1. Li3NbS3Se in R3m: LAK (remark: doubtful: it includes the strain energy of another functional's geometry) ΔEf -1.33 eV atom⁻¹
2. CdHfN2 in No. 141: PET-MAD-S 1.6 (machine-learned potential) ΔEf -0.95 eV atom⁻¹
3. Li8TeSe3O16 in No. 3: r2SCAN ΔEf -1.52 eV atom⁻¹
4. Sc8AsP3Te4 in No. 166: PET-OMAD-S (machine-learned potential) ΔEf -1.45 eV atom⁻¹
5. C5H4N2Se2 in No. 11: LDA (remark: doubtful: it includes the strain energy of another functional's geometry) ΔEf 0.06 eV atom⁻¹
6. WMn2Al in No. 123: LDA (remark: doubtful) ΔEf -0.18 eV atom⁻¹
7. KLiWO4 in I-4: WC ΔEf -2.26 eV atom⁻¹
8. IrAl2 in No. 225: LDA ΔEf -0.69 eV atom⁻¹
9. In2GaP3 in No. 115: PET-OMAD-S+D3(BJ) (machine-learned potential) ΔEf -0.21 eV atom⁻¹
10. Zr3Bi2Sn in No. 63: HSE06 ΔEf -0.47 eV atom⁻¹
11. Fe14AlSi in Cmmm: GAM (remark: doubtful: it includes the strain energy of another functional's geometry) ΔEf -0.08 eV atom⁻¹
12. cubic PbHfO3: HSE06 ΔEf -2.63 eV atom⁻¹
13. MoTlOCl4 in C2: mBEEF (remark: doubtful: it includes the strain energy of another functional's geometry) ΔEf -1.34 eV atom⁻¹
14. Zr3NbAl2N2 in P3m1: LDA (remark: doubtful: it includes the strain energy of another functional's geometry) ΔEf -1.21 eV atom⁻¹
15. Ni6AlSe2 in No. 107: HSE06 (remark: doubtful: it includes the strain energy of another functional's geometry) ΔEf -0.38 eV atom⁻¹
16. ScTi3Bi2P2 in No. 156: HSE06 (remark: doubtful: it includes the strain energy of another functional's geometry) ΔEf -0.93 eV atom⁻¹
17. Nb5Cu3 in No. 123: PET-OMAD-S (machine-learned potential) ΔEf 0.07 eV atom⁻¹
18. Cr2SbTe6 in P-31m: SCAN+rVV10 (remark: doubtful: it includes the strain energy of another functional's geometry) ΔEf -0.21 eV atom⁻¹
19. 6H-SiC, input structure: variant 1 in space group P63mc: MS-B86bl ΔEf -0.28 eV atom⁻¹; vs experiment: formation enthalpy -63.5 kJ/mol, or -0.329 eV/atom (6H)
20. KRhGeS4 in Imma: PBEsol ΔEf -0.50 eV atom⁻¹
21. Zr2VTe4 in No. 2: PET-OMat-S (machine-learned potential) ΔEf -0.74 eV atom⁻¹
22. A-site-ordered perovskite YV4Cu3O12: r2SCAN ΔEf -2.29 eV atom⁻¹
23. Sc2CuInO5 in No. 156: SevenNet-l3i5 (machine-learned potential) (remark: doubtful: it includes the strain energy of another functional's geometry) ΔEf -2.20 eV atom⁻¹
24. NaBaP in No. 216: LDA ΔEf -0.79 eV atom⁻¹
25. LaMgPS in No. 166: PBEsol ΔEf -1.43 eV atom⁻¹
26. FeCoRuGe in P3m1, P3m1 order with 33% unlike pairs: PET-OMat-S (machine-learned potential) ΔEf -0.14 eV atom⁻¹
27. TiGe in No. 65: RPA@r2SCAN ΔEf -0.44 eV atom⁻¹
28. Ba2MgS2Br2 in No. 139: WC ΔEf -2.21 eV atom⁻¹
29. Mo2V2STe7 in No. 156: MACE-MPA-0 (machine-learned potential) (remark: doubtful: it includes the strain energy of another functional's geometry) ΔEf -0.36 eV atom⁻¹
30. TaWCo3Cu in No. 160: HSE06 ΔEf 0.04 eV atom⁻¹
31. CaTlO3 in Pm-3m: PBEsol ΔEf -1.16 eV atom⁻¹
32. Ag4TeSe5 in No. 87: BEEF-vdW ΔEf -0.03 eV atom⁻¹